formula, space group, case, method, remark, result
Sc₂In₂AlN₅, "R3̄m, no. 166", R-3m order with 25% unlike pairs, PBEsol, -, formation energy -0.97 eV/atom
Sn₃PtS₇Te, "R3m, no. 160", -, MACE-MPA-0 (machine-learned potential), -, "elastic stiffness c44 21.24 GPa; Poisson's ratio (Hill) 0.262; speed of sound (longitudinal, polycrystalline) 3.651 km s⁻¹; speed of sound (shear waves, polycrystal) 2.072 km s⁻¹; Debye temperature from elastic wave velocities 235.3 K"
FeRhPt, "I4mm, no. 107", +3.6% shear strain between [001] and [100], WC, not the ground state, DOS near E_F (about ±0.2 eV) 1.316 states/eV per atom; avg. Fermi velocity v_F 3.422 10⁵ m/s; spin polarization near the Fermi level 25.59 %; largest atomic spin magnetic moment 2.550 μ_B
Mo₄SeTe₇, "P3m1, no. 156", -2.4% biaxial strain in the (0001) plane, rev-vdW-DF2, doubtful: two programs disagree under rev-vdW-DF2, effective mass of electrons 0.50 mₑ
Ir₂NiCu₂Al₅, "Cm, no. 8", +3% biaxial strain in the (010) plane, LDA, -, theoretical bandgap 0.00 eV
C₄H₂N₂Te₄, "P2₁/c, no. 14", at 4.5 GPa, r2SCAN+rVV10, doubtful: it relaxed to a cell whose proportions differ from the given one's by over 8%, volume per atom 15.3 Å³/atom
SiGa, "I4̄m2, no. 119", -, r²SCAN, -, volume per atom 16.8 Å³/atom
Ge₃Cl₈, "F4̄3c, no. 219", -, rVV10, -, hole effective mass m_h* harmonically averaged over directions 4.405 mₑ